## Mg$_{2}$SnGeN$_{4}$ (space group Pmn2$_{1}$, no. 31), -0.5% uniaxial strain along [100]
PET-OMat-S+D3(BJ) (machine-learned potential) results
ΔE vs. the undeformed cell: 0.229 meV atom⁻¹
axial stress under uniaxial loading (tensile positive): -1.151 GPa